{"formula": "CsCl-type CuSc", "xc": "r2SCAN", "density of states N(E) averaged over approximately EF ± 0.2 eV [states/eV per atom]": 0.635, "mean carrier speed at the Fermi energy [10⁵ m/s]": 5.420, "Voigt–Reuss–Hill shear modulus [GPa]": 43.07, "E_Hill [GPa]": 112.3, "single-crystal elastic constant C11 [GPa]": 140.5, "single-crystal elastic constant C12 [GPa]": 72.48}
{"formula": "AgAu2Sn", "sg": "No. 187", "case": "+1.6% (0001) biaxial strain, out-of-plane dimension fixed", "xc": "r2SCAN", "density of states N(E) averaged over approximately EF ± 0.2 eV [states/eV per atom]": 0.509, "mean carrier speed at the Fermi energy [10⁵ m/s]": 7.573, "energy relative to the unstrained structure [meV atom⁻¹]": 5.893, "direction-averaged in-plane stress σip (positive for tension) [GPa]": 2.640}